Task: estimate the DFT (PBEsol) result for Sb on the Se site in Cu2PdGeSe4 (No. 121) (site fraction 1/16).
Answer: electronic density of states near the Fermi level (within about 0.4 eV) 0.504 states/eV per atom

Task: estimate the r²SCAN+D3(BJ) result for Y5Sc4In4 (No. 87).
Answer: electronic density of states near the Fermi level (within about 0.4 eV) 0.973 states/eV per atom

Task: estimate the r²SCAN+SOC result for a neutral vacant Hf site in Y2HfZrN4 (No. 10) (64-atom simulation cell) (remark: doubtful).
Answer: electronic density of states near the Fermi level (within about 0.4 eV) 0.161 states/eV per atom

Q: What does DFT (r2SCAN) give for a neutral vacant Ta site in TaNb3C2N2 (No. 187) (32-atom simulation cell)?
A: The electronic density of states near the Fermi level (within about 0.4 eV) is 0.323 states/eV per atom.

Task: estimate the DFT (r2SCAN) result for In substituting for Pd in Zr3PtPd2Zn3 (P31m) (1 in 6).
Answer: electronic density of states near the Fermi level (within about 0.4 eV) 0.621 states/eV per atom

Task: estimate the hybrid DFT (HSE06) result for In on the Pd site in B2 ScPd (site fraction 1/16).
Answer: electronic density of states near the Fermi level (within about 0.4 eV) 0.501 states/eV per atom

Q: What does r²SCAN+D4 give for a neutral interstitial H atom in Mg3Au2Zn2 (No. 65) (28-atom simulation cell) (remark: doubtful)?
A: The electronic density of states near the Fermi level (within about 0.4 eV) is 0.239 states/eV per atom.

Q: What does hybrid DFT (HSE06) give for Au substituting for Cu in Cu6GaO8 (I4/mmm) (1 in 12)?
A: The electronic density of states near the Fermi level (within about 0.4 eV) is 0.310 states/eV per atom.

Task: estimate the optB88-vdW result for a neutral Pd-on-Zr antisite (12-fold site) in Zr6PdTe2 (P31m) (27-atom cell).
Answer: electronic density of states near the Fermi level (within about 0.4 eV) 0.748 states/eV per atom

Q: What does optPBE-vdW give for La2Pd3AuP4 (No. 21)?
A: The electronic density of states near the Fermi level (within about 0.4 eV) is 0.361 states/eV per atom.

Task: estimate the DFT (r2SCAN) result for NiAl3 (No. 47).
Answer: electronic density of states near the Fermi level (within about 0.4 eV) 0.358 states/eV per atom

Task: estimate the DFT (r2SCAN) result for layered perovskite Sr2RuO4 (No. 139).
Answer: electronic density of states near the Fermi level (within about 0.4 eV) 0.462 states/eV per atom